Calculated properties

According to HSE, an O vacancy with added NH near the interface of amorphous Al2O3 on amorphous SiO2 (1.2 Å into the amorphous Al2O3 from interface 1) (remark: one site in one model; the glass itself may hold the carrier; the passivant doesn't stay bonded at the defect; this method missed its lab check) has an ε(+3/+2) − E_VBM, a-Al2O3 of 0.17 eV.